Calculated properties

diamond cubic Si (Fd-3m), interstitial Os, in its lowest form at each charge by DD-r2SCAN → V_rel (q = -1, E_F = VBM) -1.5 Å3, relaxation volume of the defect with charge -1, electron chemical potential at the CBM 1.2 Å3, (dE_f/dε_∥)_min over orientations, (001) biaxial strain, tension positive, q = -1, E_F = E_VBM 12 meV/%, (dE_f/dε_∥)_max over orientations, (001) biaxial strain, tension positive, q = -1, E_F = E_VBM 12 meV/%, strain derivative of the defect formation energy for uniaxial stress along [110] (tensile strain positive), charge state -1, E_F at the VBM, minimum over defect orientations 6 meV/%, strain coefficient of the formation energy (tension positive) for uniaxial loading along [110] with free lateral relaxation, most positive over orientations, charge -1, Fermi level at E_V 6 meV/%
alpha-GaN, Na at an interstitial site (Na_i), in the lowest form on its migration path by DFT (r2SCAN) (remark: not checked against measurements) → V_rel (q = +1, E_F = VBM) 10.8 Å3, relaxation volume of the defect with charge +1, electron chemical potential at the CBM 16.5 Å3
3C-SiC (F-43m), Al at an interstitial site (Al_i), in the lowest form on its migration path by DFT (r2SCAN) (remark: not checked against measurements) → V_rel (q = +3, E_F = VBM) 11.5 Å3, relaxation volume of the defect with charge +3, electron chemical potential at the CBM 10.2 Å3
θ-TaN (P-6m2), vacancy on the Ta sublattice (V_Ta) by DFT (PBEsol) (remark: not checked against measurements) → relaxation volume ΔV_rel -3.8 Å3, defect-induced change in total magnetic moment 0.0 μB, strain derivative of the formation energy under tensile biaxial strain in the (001) plane -23 meV/%, strain coefficient of the formation energy for uniaxial stress along [100], tension positive -8 meV/%
monoclinic HfO2 (P21/c), Se on O's site, in its lowest form at each charge by hybrid DFT (HSE06) (remark: not checked against measurements) → V_rel (q = +2, E_F = VBM) 9.8 Å3, relaxation volume of the defect with charge +2, electron chemical potential at the CBM 9.9 Å3, slope of defect formation energy vs. (001) biaxial tensile strain, charge state +2, Fermi level at VBM -247 meV/%, slope of defect formation energy vs. tensile strain, uniaxial stress along [100], charge +2, Fermi level at the valence band edge -36 meV/%
sphalerite ZnTe, H at an interstitial site (H_i), in its lowest form at each charge by hybrid DFT (HSE06) (remark: not checked against measurements) → V_rel (q = -1, E_F = VBM) 4.6 Å3, relaxation volume of the defect with charge -1, electron chemical potential at the CBM -12.9 Å3, (dE_f/dε_∥)_min over orientations, (001) biaxial strain, tension positive, q = -1, E_F = E_VBM -16 meV/%, (dE_f/dε_∥)_max over orientations, (001) biaxial strain, tension positive, q = -1, E_F = E_VBM -5 meV/%, strain derivative of the defect formation energy for uniaxial stress along [110] (tensile strain positive), charge state -1, E_F at the VBM, minimum over defect orientations -10 meV/%, strain coefficient of the formation energy (tension positive) for uniaxial loading along [110] with free lateral relaxation, most positive over orientations, charge -1, Fermi level at E_V 5 meV/%
alpha-quartz SiO2 (P3_221), interstitial Si (Si_i), in its lowest form at each charge by DFT (r2SCAN) (remark: not checked against measurements) → V_rel (q = +2, E_F = VBM) 22.3 Å3, relaxation volume of the defect with charge +2, electron chemical potential at the CBM 52.1 Å3, slope of defect formation energy vs. (001) biaxial tensile strain, charge state +2, Fermi level at VBM -102 meV/%, strain derivative of the defect formation energy for uniaxial stress along [100] (tensile strain positive), charge state +2, E_F at the VBM, minimum over defect orientations -97 meV/%, strain coefficient of the formation energy (tension positive) for uniaxial loading along [100] with free lateral relaxation, most positive over orientations, charge +2, Fermi level at E_V 8 meV/%
face-centered cubic Au, Li substitutional (Li_Au) by DFT (PBEsol) (remark: this method missed its lab check) → relaxation volume ΔV_rel -3.6 Å3, strain derivative of the formation energy under tensile biaxial strain in the (111) plane 25 meV/%, strain coefficient of the formation energy for uniaxial stress along [100], tension positive 3 meV/%
α-Al2O3 (R-3c), Si on Al's site next to a vacancy of Al, in its lowest form at each charge by DD-r2SCAN (remark: not checked against measurements) → V_rel (q = -1, E_F = VBM) -0.2 Å3, relaxation volume of the defect with charge -1, electron chemical potential at the CBM -8.2 Å3
β-Si3N4 (P6_3/m), substitutional Pb on the Si site (Pb_Si), in its lowest form at each charge by DFT (r2SCAN) (remark: not checked against measurements) → relaxation volume ΔV_rel of the 0 charge state 15.0 Å3, slope of the defect formation energy versus biaxial strain in the (001) plane (tensile positive) for charge state 0 -355 meV/%, dE_f/dε for uniaxial stress ∥ [100] (ε > 0 in tension, q = 0, min. over orientations) -127 meV/%, dE_f/dε for uniaxial stress ∥ [100] (ε > 0 in tension, q = 0, max. over orientations) -73 meV/%
cubic Sc2O3 (Ia-3), vacancy on the O sublattice (V_O), in its lowest form at each charge by DFT (r2SCAN) (remark: not checked against measurements) → V_rel (q = +1, E_F = VBM) 0.7 Å3, relaxation volume of the defect with charge +1, electron chemical potential at the CBM 2.0 Å3
B2 AlNi, substitutional Ag on the Al site (Ag_Al) by DFT (r2SCAN) (remark: not checked against measurements) → relaxation volume ΔV_rel 4.2 Å3, strain derivative of the formation energy under tensile biaxial strain in the (001) plane -34 meV/%, strain coefficient of the formation energy for uniaxial stress along [100], tension positive -10 meV/%
c-In2O3, substitutional Si on the In site adjacent to a vacancy on the In sublattice (Si_In–V_In), in the lowest form on its migration path by hybrid DFT (HSE06) (remark: a rival form or path lies close; not checked against measurements) → V_rel (q = -2, E_F = VBM) 1.8 Å3, relaxation volume of the defect with charge -2, electron chemical potential at the CBM -10.0 Å3
monoclinic ZrO2, substitutional Li on the Zr site (Li_Zr), in its lowest form at each charge by DD-r2SCAN (remark: a doubtful state; not checked against measurements) → relaxation volume ΔV_rel of the 0 charge state 4.3 Å3
hcp Ti, Ag substitutional (Ag_Ti) by DFT (r2SCAN) (remark: the same calculation in PBEsol missed its lab check) → relaxation volume ΔV_rel -0.7 Å3, strain derivative of the formation energy under tensile biaxial strain in the (001) plane 28 meV/%, strain coefficient of the formation energy for uniaxial stress along [100], tension positive 9 meV/%
HfAl (Cmcm), interstitial Al by DFT (r2SCAN) (remark: another form has nearly the same energy) → relaxation volume V_rel calculated with a supercell of 192 lattice sites 20.6 Å3, minimum interatomic distance between the defect atom and Al 2.38 angstrom